DFT results

HSE06-D3(BJ)//r2SCAN+rVV10 predicts that dichlorobis(cyclopentadienyl)hafnium adsorbed on a full inhibitor layer of (dimethylamino)trimethylsilane (bound by SiMe3(NMe2) + H* → SiC3H9* + C2H7N; 2.8 per nm²) on amorphous SiO$_2$ film surface with an areal OH density of 4.1/nm² (1.45 nm² of surface per supercell) (remark: not checked against measurements; one patch of a glass that a learned potential made; the slab has a lower form) has an adsorption energy for molecular (undissociated) adsorption, negative if favorable of -0.73 eV.

rev-vdW-DF2//r2SCAN+rVV10 predicts that tetrakis(dimethylamido)hafnium adsorbed on a full inhibitor layer of aniline (bound by aniline → C6H6N* + ½ H2; 1.9 per nm²) on bare Ru(0001) (1.57 nm² cell) (remark: not checked against measurements) has an adsorption energy for molecular (undissociated) adsorption, negative if favorable of -0.88 eV.

optB88-vdW//r2SCAN+rVV10 predicts that MoOCl4 adsorbed on a full inhibitor layer of (dimethylamino)trimethylsilane (bound by SiMe3(NMe2) → SiC5H14N* + ½ H2; 2.0 per nm²), less one molecule per cell, on bare W(110) (1.48 nm² cell) (remark: not checked against measurements) has an adsorption energy for molecular (undissociated) adsorption, negative if favorable of -5.39 eV.

rev-vdW-DF2//r2SCAN+rVV10 gives bis(ethylcyclopentadienyl)ruthenium adsorbed on a full inhibitor layer of butylamine (bound by BuNH2 → C4H11N*; 1.7 per nm²), less one molecule per cell, on amorphous Si$_3$N$_4$ with 4.3×10¹⁴ cm⁻² NH$_2$ and 4.3×10¹⁴ cm⁻² NH (1.16 nm² of surface per supercell) (remark: not checked against measurements; one patch of a glass that a learned potential made; the slab has a lower form) an adsorption energy for molecular (undissociated) adsorption, negative if favorable of -0.94 eV.